First-principles data

revPBE predicts that hexagonal BaCl2 has a calculated E_gap of 4.71 eV. PBE+D3(BJ) predicts that ZrPtS4 (P2/m) (-4.5% uniaxial strain along [010]) (remark: doubtful) has a CBM effective mass of 0.35 m_e. DFT (PBE) predicts that NaBaTiBiO6 (F-43m) (at 12 GPa) (remark: doubtful) has a directionally averaged hole effective mass (harmonic mean) of 1.287 m_e. PET-MAD-S 1.6 (machine-learned potential) gives HfSi4C5 (Cm) a frequency of the lowest Γ-point optical mode (negative values denote imaginary frequencies) of 121.7 cm^-1. WC gives LiVF3 (R-3) (-4.5% biaxial strain in the (0001) plane, other dimensions held) a largest on-site spin moment of 1.985 μB. HSEsol gives ordered In0.75Ga0.25Se (I-42m) (on the lattice of In3GaTe4) a calculated minimum direct band gap of 0.530 eV. PBE+D3 gives 4H-SnS2 a cell volume per atom of 23.3 A^3/atom. PET-OMat-S (machine-learned potential) predicts that cubic perovskite CaSnO3 (Pm-3m) (remark: without LO-TO splitting) has a highest Γ-point phonon frequency of 706 cm^-1. DFT-LDA predicts that Ge2InScTe5 (P-3m1) has a cell volume per atom of 27.5 A^3/atom. DFT (PBE) predicts that HfNb2WN4 (Pmm2) (+1.5% biaxial strain in the (001) plane, other dimensions held) has a DOS near EF (about ±0.2 eV) of 0.198 states/eV per atom. DFT (PBE) gives wurtzite Si0.5Ge0.5 a calculated minimum direct band gap of 0.377 eV. DFT (PBEsol) predicts that BaTiO2S (P4/mmm) has a cell volume per atom of 15.9 A^3/atom.